Computed values

r2SCAN gives a freestanding 1.75-nm-thick (001)-oriented thin film of orthorhombic SiTi (space group No. 62) (28 atomic planes, top and bottom Si/Ti-terminated and truncated 1.13 Å above the next Si/Ti plane) a relaxed interlayer spacing (layers 1 and 2 from the top, negative as they have swapped) of -0.095 Å, a relaxed interlayer spacing (layers 2 and 3 from the top) of 0.934 Å and a relaxed interlayer spacing (layers 3 and 4 from the top) of 0.261 Å.

r2SCAN gives the carbon-carbon pair (C_Al–C_Al) in corundum (Al2O3) (charge -2, Ci symmetry, local vibrational mode: the 3rd highest of 5, shared by the defect's C and C) (remark: its lab check passed, but had no case like this) a harmonic wavenumber of 1352 cm-1 and a harmonic wavenumber (¹³C in place of ¹²C at both of the defect's C) of 1318 cm-1.

r2SCAN+rVV10 predicts that the reaction H2O(g) → OH* + H* (dissociative adsorption) at the two atoms of one dimer (bare As and bare As) on clean InAs(001)-β2(2×4) (the dimer is a top one, 2.96 nm² cell) (remark: not checked against measurements; the adsorbed state is at another site) has an adsorption energy before reaction (negative if bound) of -0.83 eV.

ωB97M-V/SMD//B3LYP-D4 gives the second transition state in the aqueous cleavage of the Ga-N bond of Ga(OH)F(H2O)-NHGa(OH)2(H2O) (a cluster model of GaN) by HF (3 further explicit waters, etchant at 1 mol/L, a path on which the metal first binds the new group; at this point: Ga-N breaks) a Ga-N Wiberg bond order (bond to the leaving group) of 0.09, an intrinsic atomic orbital charge on the central Ga of 1.42 e and an intrinsic atomic orbital charge on the leaving N of -0.99 e.

HSE06 ΔSCF gives a Si atom (bonded to 4 N at 1.70 to 1.80 Å; 1.8 Å from the defect's centre; 2.6 Å into the amorphous Si3N4 from the interface at the Ga face (0001) of GaN) at an N dangling bond (backed by two Si) (charge -1; 3.2 Å into the amorphous Si3N4 from the interface at the Ga face (0001) of GaN) in a stack of GaN capped with Si3N4 on its polar surfaces (remark: atoms' shifts narrowly missed their lab check; one small model of the interface; the defect has rebonded away from its first site; the frozen core made Si's shifts 12% too large in test molecules) a core-level Si 2p binding-energy shift (relative to the same atom without the defect) of -0.83 eV.

HSE06 gives a rhodium substitutional on zirconium (Rh_Zr) in m-O2Zr (charge +1, spin 1, about C1 symmetry, nucleus: Zr with 7 O at 2.03 to 2.32 Å, 3.45 Å from the atom with the most spin) a net spin on the atom (in its Voronoi cell) of 0.001 electrons, a net s spin on the atom (in its PAW sphere) of 0.001 electrons, a net p spin on the atom (in its PAW sphere) of 0.001 electrons and a net d spin on the atom (in its PAW sphere) of -0.001 electrons.

r2SCAN predicts that C on Si's site with added H near the interface of nitrided SiO2 on the polar faces of 4H-SiC (0.7 Å into 4H-SiC from interface 1, Si face (0001) of 4H-SiC against nitrided SiO2) (remark: one site in one model; the passivant doesn't stay bonded at the defect; not checked against measurements) has a binding energy (positive if bound) relative to a free H atom (charge +1 before and after) of 4.15 eV, a binding energy (positive if bound) relative to a free H atom (charge 0 before and after) of 3.11 eV, a binding energy (positive if bound) relative to a free H atom (Fermi level at the VBM of 4H-SiC) of 4.15 eV and a binding energy (positive if bound) relative to a free H atom (Fermi level at mid-gap of 4H-SiC) of 3.11 eV.

r2SCAN ΔSCF on r2SCAN+rVV10 geometries gives a C atom (in C4H12N2Sb; bonded to 3 H and N; 1.2 Å above the adsorbate-free surface's top heavy atom) of the adsorbed product of the step O-H* + Sb(NMe2)3 → O-Sb(NMe2)2* + HNMe2 on hydroxylated monoclinic HfO2(-111) surface (2.3 terminal OH/nm², 2.3 bridging OH/nm²) (surface coverage 0.76 nm⁻²) (remark: not checked against measurements; the product may have lower forms) an initial-state part of the C 1s shift (relative to C bonded to 3 H and N in gaseous Sb(NMe2)3) of 0.67 eV.